When Ga2Ti6C (Fm-3m) is calculated with optPBE-vdW, the magnetic moment is 0.21 μB per atom.

When LaNiO2 (P4/mmm) (at 15 GPa) is calculated with r2SCAN+SOC, the magnetic moment is 0.23 μB per atom.

When FeMn5Ni6 (C2/m) is calculated with PBEsol (remark: doubtful), the magnetic moment is 0.77 μB per atom.

We ran vdW-DF2 on V3Si5C8 (P3m1) (remark: doubtful: the cells may be in different spin or electronic states, so their differences needn't come from the stated change) and found that its magnetic moment is 0.05 μB per atom.